First-principles data

| Crystal | System | Functional | Remark | Result |
|---|---|---|---|---|
| (001) superlattice composed of the perovskites SrTiO₃ and CaTiO₃ | 3:1 layering, zero stress, Pmc21, pc axes labelled a ≤ b | DFT-LDA | not checked against measurements | lattice constant a 3.842 Å; lattice constant b 3.842 Å; lattice constant c 3.824 Å; volume per formula unit 56.45 Å³; mean bond angle at the anions that join octahedra 164.6 degrees |
| zircon-type ZrSiO₄ | La replacing Zr adjacent to the O vacancy, charge +2, spin 1/2, about C1 symmetry, nucleus: O with 1 Si at 1.64 Å and 2 Zr at 2.13 to 2.28 Å, 2.7 Å from the atom with the most spin | r²SCAN on HSE06 geometries | the defect's images may have set the spin's place; in a test radical the isotropic part was over 25% off the all-electron value | isotropic ¹⁷O hyperfine coupling a -5.60 MHz; axial ¹⁷O hyperfine coupling b (A∥ = a + 2b) -2.71 MHz |
| monoclinic zirconium oxide | Co replacing Zr, charge -2, spin 3/2, about C1 symmetry, nucleus: O with 3 Zr at 2.10 to 2.22 Å and 1 Co at 2.25 Å, 2.25 Å from the atom with the most spin | hybrid DFT (HSE06) | - | principal ¹⁷O hyperfine value (smallest in size) -6.37 MHz; principal ¹⁷O hyperfine value (middle in size) -6.55 MHz; principal ¹⁷O hyperfine value (largest in size) -13.3 MHz; core-polarization part of the isotropic ¹⁷O hyperfine coupling 1.20 MHz |
| (K, Ta) co-doped Ruddlesden-Popper Sr₅Ti₄O₁₃ (1 K on Sr sites and 1 Ta on Ti sites per 2 formula units) | lowest-energy arrangement found, stress-free, space group C2, axes of the ideal Ruddlesden-Popper cell with a ≤ b | DFT-LDA | the same calculation in PBEsol on the r2SCAN+rVV10 structure missed its lab check | optical permittivity along a 5.65; optical permittivity along b 5.65; optical permittivity along c 5.27 |
| first transition state in the aqueous cleavage of the Si-C bond of Si(OH)-CH2 at a corner of the cage Si4(CH2)6, whose other corners bear H (a cluster model of SiC) by OH⁻ | 3 further explicit waters, etchant at 1 mol/L, associative path; at this point: Si-O forms | B3LYP-D4/C-PCM | - | Si-C distance (bond to the leaving group) 1.887 Å; magnitude of the imaginary frequency 157 cm-1; Si-O distance (forming bond) 2.308 Å; angle between the forming bond and the bond to the leaving group 85 degrees |
| am-HfO₂ with a surface OH concentration of 6.7 per nm² | Hf atom (in C4H12HfN2; bonded to 2 N, and to 4 O of the surface) of the adsorbed product of the step O-H* + O-Hf(NMe2)3* → (O)2Hf(NMe2)2* + HNMe2 (earlier: Hf(NMe2)4 binds at O-H and loses NMe2 as HNMe2), 0.84 nm⁻² coverage | HSE06 ΔSCF on r²SCAN+rVV10 geometries | its lab check passed, but had no case like this; one small patch, and a learned potential made the glass; the product may have lower forms; less sure for a transition metal in a compound | core-level Hf 4f7/2 binding-energy shift (relative to the substrate's own line) -0.27 eV |
| single iron adatom at the B-type step edge, with its triangular microfacet, on silver (111) | - | transition-state theory on r²SCAN+rVV10 | this method missed its lab check on barriers; the prefactor is assumed, and may be tenfold off; only a scale, as the barrier is under 3 kT | rate per path of descending the step by exchange (250 °C) 2.3e+11 s⁻¹; rate per path of descending the step by exchange (400 °C) 3.8e+11 s⁻¹ |
| Pca2₁ ZrO₂ with 6.25% In on cation sites, compensated by vacancies on 1.56% of O sites | biaxially strained (-2%) (001) film, single Zr₃₀In₂O₆₃ SQS, coherent polarization reversal through the tetragonal structure | HSE06 on r²SCAN+rVV10 geometries | not checked against measurements | switching barrier 29.0 meV per formula unit |
| RuAl(110) with 9.0 F per nm² on the terrace | etch step *RuF3 + *F → RuF4(g) (the Ru is an adatom, and takes F from the terrace), lateral cell area of 1.00 nm² | r²SCAN+rVV10 | not checked against measurements; a structure isn't fully relaxed; includes a rearrangement of the surface; its electronic state is in doubt; other bonds change too; r2SCAN+rVV10's magnetism here may be an artefact; the open-shell product is less sure; the saddle may be that of another motion | overall barrier (largest rise from any state to a later one, desorption included) 5.88 eV |
| overlayer of CN on Al-terminated NiAl(100) | simulation cell of 1.0 nm² in the surface plane | r²SCAN+rVV10//rev-vdW-DF2 | not checked against measurements | mean formation energy per adsorbate (1.0 per nm², against CH4(g), NH3(g) and H2(g)) 1.74 eV; mean formation energy per adsorbate (3.0 per nm², against CH4(g), NH3(g) and H2(g)) 1.95 eV; mean formation energy per adsorbate (4.0 per nm², against CH4(g), NH3(g) and H2(g)) 1.95 eV; mean formation energy per adsorbate (6.0 per nm², against CH4(g), NH3(g) and H2(g)) 1.99 eV; mean formation energy per adsorbate (7.0 per nm², against CH4(g), NH3(g) and H2(g)) 2.13 eV; mean formation energy per adsorbate (8.0 per nm², against CH4(g), NH3(g) and H2(g)) 2.26 eV |
| wurtzite Zn0.67Mg0.33O with In on 4.17% of the cation sites and compensating vacancies on 2.08% of the cation sites | stress-free, one quasi-random Zn29Mg16In2O48 cell | r²SCAN+rVV10 | - | effective coordination number of Zn 4.0; mean bond length of Zn 1.970 Å; effective coordination number of Mg 4.0; mean bond length of Mg 1.967 Å; effective coordination number of In 4.1; mean bond length of In 2.084 Å |
| adlayer of NiCp on Al-terminated Ni2Al3(10-11) | simulation cell of 1.93 nm² in the surface plane | optB88-vdW//rev-vdW-DF2 | not checked against measurements | mean formation energy per adsorbate (3.6 per nm², against Ni(s), CH4(g) and H2(g)) 4.00 eV; mean formation energy per adsorbate (4.7 per nm², against Ni(s), CH4(g) and H2(g)) 4.61 eV |
| capacitor stack at 0 V (film: wurtzite ZnO (0001), both electrodes: Co (0001)) | 8 cation layers, hcp Co electrodes strained to the film's in-plane lattice, abrupt interfaces, single domain | RPBE on r²SCAN+rVV10 geometries | the same calculation in r2SCAN+rVV10 missed its lab check; an electrode reconstructed; carriers spilled into the film in r2SCAN+rVV10, so barriers and fields reflect a pinned band edge, not the interface; includes any change in the interface's bonding | change in the electron barrier on polarization switching (pointing away from the electrode minus toward it) -0.82 eV |
| alpha-gallium(III) nitride | Mn replacing Ga adjacent to the F interstitial, charge -1, spin 2, about Cs symmetry, nucleus: Ga with 4 N at 1.96 to 2.01 Å and 1 F at 2.04 Å, 3.15 Å from the atom with the most spin, mean of 2 alike | r²SCAN on HSE06 geometries | the isotropic part lacks core polarization; in a test radical the isotropic part was over 25% off the all-electron value | isotropic ⁶⁹Ga hyperfine coupling a 6.31 MHz; axial ⁶⁹Ga hyperfine coupling b (A∥ = a + 2b) 0.95 MHz |
| H-covered Ru(0001) (θ = 1 ML, fcc sites) | C atom (in C12H31MoN4, which has no bond to the surface; bonded to 3 H and C; one of 6 alike) of reacted Mo(NtBu)2(NMe2)2 (turned into C12H31MoN4 (with H from the slab, with no bond to the surface)), 0.63 nm⁻² coverage | RPBE ΔSCF on r²SCAN+rVV10 geometries | not checked against measurements; other products may be lower; the hole is probably overscreened in this small cell; a charge-transfer final state, so the main line may lie higher | core-level C 1s binding-energy shift (relative to C bonded to 3 H and C in gaseous Mo(NtBu)2(NMe2)2, after adding the adsorbate-free surface's work function) 0.87 eV |
| Ga dangling bond (two Sb and one O neighbours) near the interface of Al₂O₃ on Ga-terminated GaSb(001) | 0.2 Å into the GaSb from interface 1, the upper cation-terminated (001) face of GaSb against Al2O3, total charge 0, reaction: Ga• + H2O → Ga-OH + H | RPBE | one path at one site in one model; the released atom ends up bonded, not free; the products have a lower arrangement; not checked against measurements | energy of the final state relative to the neutral dangling bond alone and H2O in the gas 0.80 eV |